1. WMoPt₄ (P4/mmm), +2.4% uniaxial strain along [001]: SevenNet-l3i5 (machine-learned potential) lowest optical phonon at the zone centre (negative if imaginary) 38.33 cm⁻¹
2. Cd3SnTe4 (I-42m): r²SCAN lowest optical phonon at the zone centre (negative if imaginary) 26.02 cm⁻¹